Simulation summary

(0001) LaF3, reaction La* + 3 F* + 3 Zn(C2H5)2(g) → La vacancy + La(C2H5)3(g) + 3 ZnF(C2H5)(g) at a top La atom (originally bonded to 9 F), surface area of 1.33 nm² per cell by ωB97M-V//r²SCAN+rVV10 (remark: r2SCAN+rVV10 missed its lab check on which materials etch) -> overall reaction energy per atom removed 11.08 eV
amorphous Ta2O5 with 4.7 OH per nm², reaction O-H* + Hf(NMe2)4 → O-Hf(NMe2)3* + HNMe2 (Hf(NMe2)4 = tetrakis(dimethylamido)hafnium) at a full inhibitor layer of aniline (bound by aniline + OH* → C6H6N* + H2O; 3.9 per nm²), less one molecule per cell,, 1.27 nm² cell by ωB97M-V//r²SCAN+rVV10 (remark: not checked against measurements; from a constrained structure, not a true saddle; one patch of a glass that a learned potential made; the slab has a lower form; the top may be a constrained point on the way into the layer) -> transition-state energy (relative to the separated reactants) -0.87 eV